Simulation summary

Formula  Space group  Functional  ΔE_H* (HSE06+D4) [eV]  ΔE_ads(CO) at the HSE06-D4 level [eV]  E_ads(H) − E_ads(CO) (HSE06+D4) [eV]
(0001) PdAu6 surface  R-3m  the study of adsorption in HSE06+D4 (starting from r²SCAN's structures)  0.05  -0.94  0.99